Calculated properties

compound & system & functional & remark & shift in the top-interface electron SBH from the unmodified interface's [eV] \\
\hline
hexagonal wurtzite Al$_{0.67}$Sc$_{0.33}$N(0001) slab between the Ti-terminated (111) surfaces of two TiN electrodes shorted together & 8 cation layers, zigzag-chain ordered alloy, rock-salt TiN lattice-matched to the film, abrupt monodomain, interfacial electrode metal plane at the top interface substituted by Ta, polarization directed toward the top interface & PBEsol on r²SCAN+rVV10 geometries & not checked against measurements; the electrode is strained by up to 5.6% & -0.18 \\
(111)-oriented polar orthorhombic Hf$_{0.5}$Zr$_{0.5}$O$_{2}$ (space group Pca2_1) between short-circuited (0001)-oriented ruthenium electrodes & 6-cation-plane ordered-alloy film, hcp Ru electrodes strained to the film's in-plane lattice, abrupt monodomain model, P referenced to cubic fluorite, top electrode's interfacial plane replaced by Nb, polarization directed toward the top interface & LDA on r²SCAN+rVV10 geometries & not checked against measurements; the film became distorted at an interface & -0.72 \\